Simulation summary

Calculations on La on Sr's site in Sr3Sc2O6 [I4/mmm] (site 2a at 0 0 0, in the growth that favours it most) with r²SCAN with HSE06 band edges (remark: further charges may be stable) yield a formation energy E_f of the defect with charge +1 for a Fermi level at the top of the valence band of -3.80 eV.

Calculations on InAgTh [P63/mmc] with r2SCAN meta-GGA yield a DOS at EF with SOC of 0.73 per eV per atom.

With r2SCAN meta-GGA, we obtain for the (010) surface of NaAlO2 [Pna21] (ending in O over NaAl, from the bulk band edges) an ionization potential (IP) of 6.62 eV.

With r²SCAN+rVV10 with HSE06 band edges, we obtain for a native nitrogen interstitial in BiSr3N [Pm-3m] a zero-phonon line (ZPL) for hole capture at q = 0 of 0.51 eV, a reorganisation energy λ for hole capture by a centre of charge 0 of 0.44 eV, a mean phonon energy ħω for hole capture at q = 0 of 99 meV and a classical nonradiative hole-trapping barrier (defect charge 0 before capture) of 0.00 eV.